First-principles data

r2SCAN with independent particles and G0W0's gap, at 633 nm predicts that CaTi2SnO6 in Pmn2_1 (gap: G0W0, wavelength: 633, thickness: 500) has an index of refraction at λ = 633 nm (if hν is below the direct bandgap) of 2.41 and a refractive-index anisotropy Δn at 633 nm (when below the direct energy gap) of 0.155.